Simulation summary

* ZnCuIn4O8 (zinc copper indium oxide) [F-43m, no. 216]: BLYP N(E) within ~0.4 eV of E_F 0.269 states/eV per atom, spin polarization P close to the Fermi level -68.06 %, maximum atom-resolved spin moment 0.552 μ_B
* WHfO4 (tungsten hafnium oxide) [Pmn21, no. 31]: DFT (PBE) (remark: doubtful: the average over energy may be far from the value at the Fermi level itself, and can even change the other way) N(E) within ~0.4 eV of E_F 0.355 states/eV per atom